According to DFT-PBE, a sheet of Ga3TeS2 (+3% uniaxial strain in its plane, at right angles to a shortest lattice vector) has a transverse strain in the plane of -0.610 %. According to DFT-PBEsol, a 2D sheet of antimony sulfide (Sb2S3) (in-plane uniaxial ε = +2%, ⊥ shortest lattice translation) has a transverse strain in the plane of -0.271 %. According to DFT-PBEsol, a sheet of W2S3Se (+0.5% uniaxial strain along a shortest lattice vector) has a transverse strain in the plane of -0.100 %. At the DFT-r2SCAN level, a 2D sheet of chromium sulfide bromide (CrSBr) (in-plane uniaxial ε = -2.4%, ⊥ shortest lattice translation) shows a transverse strain in the plane of 0.291 %. According to DFT-PBE, a 2D sheet of molybdenum(VI) oxide (MoO3) (in-plane uniaxial ε = +0.5%, ⊥ shortest lattice translation) has a transverse strain in the plane of -0.067 %. According to DFT-PBE, a sheet of InTeI (+1.5% uniaxial strain along a shortest lattice vector) has a transverse strain in the plane of -0.399 %. At the DFT-PBE level, a sheet of MoReSe4 (-0.8% uniaxial strain in its plane, at right angles to a shortest lattice vector) shows a transverse strain in the plane of 0.180 %. According to DFT-PBEsol, a 2D sheet of Hf1 S4 V1 (in-plane uniaxial ε = +1.6%, ⊥ shortest lattice translation) has a transverse strain in the plane of -0.235 %. At the DFT-PBEsol level, a 2D sheet of Ag1 Bi1 Cl4 (uniaxial strain εxx = +4%, x ∥ shortest lattice vector) shows a transverse strain in the plane of -1.762 %. At the DFT-r2SCAN level, a 2D sheet of Cd1 Se2 Sn1 (uniaxial strain εxx = +0.75%, x ∥ shortest lattice vector) shows a transverse strain in the plane of -0.086 %. According to DFT-PBE, a 2D sheet of ordered Sn0.5Ge0.5Sb2Te4 (uniaxial strain εxx = +1%, x ∥ shortest lattice vector) has a transverse strain in the plane of -0.229 %. According to DFT-PBEsol, a 2D sheet of Hf1 Se2 Ta1 Te2 (uniaxial strain εxx = +4%, x ∥ shortest lattice vector) has a transverse strain in the plane of -0.855 %. According to DFT-PBEsol, a 2D sheet of ordered W0.5Mo0.5S2 (in-plane uniaxial ε = +1.5%, ⊥ shortest lattice translation) has a transverse strain in the plane of -0.309 %.